We ran MS-B86bl on a neutral Ga interstitial in Al4GaRhSc [P4/mmm] (28-site supercell) (remark: doubtful: a label or description may not fit the structure that was computed) and found that its density of states within about 0.4 eV of the Fermi level is 0.364 states/eV per atom.
We ran DFT (r2SCAN) on a neutral V vacancy in Nb4VN5 [P-6m2] (40-atom cell) and found that its density of states within about 0.4 eV of the Fermi level is 0.262 states/eV per atom, its spin polarisation near the Fermi level is 29.67 %, its net spin moment of the cell is 1.771 μB and its largest spin moment on one atom is 0.600 μB.